Calculated properties

Within DFT (r2SCAN), CuPd₂Ti (012) (space group Pmmn) is found to have a work function of 4.65 eV.
Within r2SCAN+rVV10, AlHo₃C₃ (210) (space group Pmma) is found to have a work function of 3.02 eV.
α-MnAs (101̄0) was studied in DFT (r2SCAN), where its work function equals 4.86 eV.
The (101) surface of CaPdSb (space group Pnma) was studied in DFT (r2SCAN), where its work function equals 3.11 eV.
Within DFT-LDA, D8m W₅Si₃ (101) is found to have a work function of 4.91 eV.
The (012) surface of MnPd2 (space group Pnma) was studied in DFT (r2SCAN), where its work function equals 4.42 eV.
Ga₃Ni₁₂Hf (111) (space group Im3̄m) was studied in DFT (r2SCAN), where its work function equals 4.69 eV.
Nb₂Ta₃Ti (131) (space group Cmmm) was studied in DFT (PBEsol), where its work function equals 4.71 eV.
Within DFT (r2SCAN), NiFe₈ (312̄) (space group C2/m) is found to have a work function of 4.89 eV.
Within DFT (r2SCAN), CrScC₂ (101̄0) (space group P6₃/mmc) is found to have a work function of 3.18 eV.
Within DFT (r2SCAN), the (110) surface of Pd6CuSn2 (space group P42/mnm) is found to have a work function of 4.67 eV.
Within DFT (r2SCAN), the (015) surface of TaW2B4 (space group Immm) is found to have a work function of 4.60 eV.
The (041) surface of HfTa2C (space group Cmmm) was studied in r2SCAN+rVV10, where its work function equals 3.34 eV.
The (112) surface of LaY2Ga4 (space group Immm) was studied in DFT (r2SCAN), where its work function equals 3.67 eV.
Within DFT (r2SCAN), Al₉Co₂Na (101̄0) (space group P6/mmm) (no spin) is found to have a work function of 3.81 eV.
Sc₄SiTe₃ (010) (space group P2/c) was studied in DFT (r2SCAN), where its work function equals 3.49 eV.
Within DFT (PBEsol), ZnTa₄B (001) (space group P4/mcc) is found to have a work function of 4.83 eV.
Within DFT (r2SCAN), ScLaSi (001) (space group I4/mmm) is found to have a work function of 2.19 eV.
Within r2SCAN+rVV10, the (10-12) surface of EuZnGe (space group P63/mmc) is found to have a work function of 3.60 eV.
Within DFT (r2SCAN), Cr₅ZrP₃ (212̄) (space group P2₁/m) is found to have a work function of 4.32 eV.
Within DFT (r2SCAN), Ir₂ThSi₂ (001) (space group I4/mmm) is found to have a work function of 2.58 eV.
Within DFT (r2SCAN), ZnNi₄La₂Si₃ (112) (space group P4̄m2) (no spin) is found to have a work function of 3.50 eV.
Dy₅Ge₃C (0001) (space group P6₃/mcm) was studied in DFT (r2SCAN), where its work function equals 2.54 eV.
Within DFT (r2SCAN), Cu₂Mg₄La (301) (space group P4₂/mnm) is found to have a work function of 3.56 eV.
Within DFT (r2SCAN), Ga₂Mn₆ScGe₄ (0001) (space group P6̄m2) is found to have a work function of 4.59 eV.
Cu₄Sr₃Ge₄ (114) (space group Immm) was studied in DFT (r2SCAN), where its work function equals 3.53 eV.
Within DFT (PBEsol), the (001) surface of BiSc2O2 (space group I4/mmm) is found to have a work function of 5.17 eV.
Zr₅N₂ (201) (space group C2/c) was studied in DFT (PBEsol), where its work function equals 3.03 eV.
The (51-1) surface of Pd8Au2Hg (space group C2/m) was studied in DFT (r2SCAN), where its work function equals 5.16 eV.
Zn₂Gd (031) (space group Imma) was studied in DFT (r2SCAN), where its work function equals 3.43 eV.
Within DFT (r2SCAN), Zr₅BN₄ (101) (space group C2/m) is found to have a work function of 2.63 eV.
Within DFT (r2SCAN), Rh₃Ge₇ (211) (space group Im3̄m) is found to have a work function of 4.48 eV.